First-principles data

crystal & space group & theory & optical reflectivity R at 450 nm [%] & optical reflectivity R at 550 nm [%] & optical reflectivity R at 633 nm [%] & optical reflectivity R at 650 nm [%] \\
\hline
La4PdZn & F-43m, cubic & DFT (r2SCAN) & 58 & 69 & 71 & 71 \\